Task: estimate the r2SCAN on r2SCAN+rVV10 geometries result for a C atom (bonded to 3 H and C; C-C 1.49 Å; one of 4 alike) of intact adsorbed Ir(acac)3 on uncovered (111) face of iridium (θ = 0.63 nm⁻²).
Answer: atoms-in-molecules (AIM) charge on C in the ground state -0.02 e, Bader charge of C with the core hole (hole charge included) -1.15 e, gain in QTAIM electron population of the adsorbate due to the core hole (exaggerates the charge transfer) 0.62 and highest minus lowest initial-state C 1s core-level shift (CLS) among like atoms 0.40 eV

Task: estimate the HSE06 ΔSCF result for a Si atom (bonded to 3 N at 1.76 to 1.87 Å and 1 Si at 2.50 Å; 2.1 Å from the defect's centre; 1.1 Å into the amorphous Si3N4 from the interface) at an N vacancy (charge -1; 1.2 Å into the amorphous Si3N4 from the interface) in a stack of Si₃N₄-covered Si(111) (remark: atoms' shifts narrowly missed their lab check; one small model of the interface; the frozen core made Si's shifts 12% too large in test molecules).
Answer: Si 2p CLS vs. the same atom with the defect absent -2.06 eV

Task: estimate the RPBE on r2SCAN geometries result for Zn substituting for Cu in amorphous Cu₅₀Zr₅₀ (sample mean, one value per site) (remark: not checked against measurements; a learned potential made the glass).
Answer: substitution energy relative to bulk Zn and bulk Cu -0.07 eV

Q: What does RPBE//rev-vdW-DF2 give for I elimination from adsorbed SiBrI to adsorbed SiBr on Si-terminated ZrSi₂(021) (lattice axes c < a < b) (remark: not checked against measurements)?
A: The reaction energy at infinite separation of the adsorbed species is -1.00 eV.

Task: estimate the PBEsol + non-self-consistent spin-orbit coupling on rescaled r2SCAN geometries result for a suspended (110)-oriented film, 0.64 nm in thickness, of Nb₃Al (space group Pm3̄n) (7 atomic layers thick, terminated on each side by Nb 0.92 Å above the next Al plane before relaxation, current in the [11̄0] direction at 300 K) (remark: not checked against measurements).
Answer: ballistic electrical conductance per unit width with a rigid -0.2 eV shift of the Fermi level 5.58 G₀/nm, ballistic electrical conductance per unit width with a rigid -0.1 eV shift of the Fermi level 4.34 G₀/nm, ballistic electrical conductance per unit width with a rigid +0.1 eV shift of the Fermi level 3.28 G₀/nm and ballistic electrical conductance per unit width with a rigid +0.2 eV shift of the Fermi level 3.74 G₀/nm

Q: What does RPBE//r2SCAN+rVV10 give for the etch reaction BaF2(s) + H2(g) → BaHF(g) + HF(g) of BaF₂ in its bulk form (space group Fm-3m) (remark: only r2SCAN+rVV10 has a lab check's verdict)?
A: The overall reaction energy per atom removed is 5.06 eV.

Task: estimate the G0W0@ωB97X-D3(BJ)//ωB97X-D3(BJ) result for gaseous RhCl(PF3)2 (name: chlorobis(trifluorophosphine)rhodium) (remark: not checked against measurements).
Answer: binding energy of occupied level 13, counted from the highest, with levels of like energy grouped 18.1 eV, binding energy of occupied level 14, counted from the highest, with levels of like energy grouped 19.2 eV, binding energy of occupied level 15, counted from the highest, with levels of like energy grouped 19.7 eV, binding energy of occupied level 16, counted from the highest, with levels of like energy grouped 20.2 eV, binding energy of occupied level 17, counted from the highest, with levels of like energy grouped 23.3 eV and binding energy of occupied level 18, counted from the highest, with levels of like energy grouped 23.7 eV

Q: What does hybrid DFT (HSE06) give for a W-for-C substitution (WC) in 4H-SiC (4H, hexagonal C site, q=+3, 1 unpaired e⁻, W displaced into a vacancy–interstitial pair-like geometry) (remark: from a small supercell, whose images affect the defect strongly)?
A: The W–C distance (3rd to 4th nearest C among the neighbors of W and of its initial site) is 2.37 Å, the longitudinal spring constant between tungsten and its 3rd through 4th nearest carbon atoms among the neighbors of its relaxed and initial positions is 4.0 eV/Å², the W–Si distance (4th to 5th nearest Si among the neighbors of W and of its initial site) is 2.44 Å, the W–Si stretching force constant for the 4th to 5th nearest Si among the neighbors of W and of its initial site is 10.0 eV/Å², the W–Si distance (6th nearest Si among the neighbors of W and of its original site) is 3.47 Å and the W–Si stretching force constant for the 6th nearest Si among the neighbors of W and of its initial site is -2.2 eV/Å².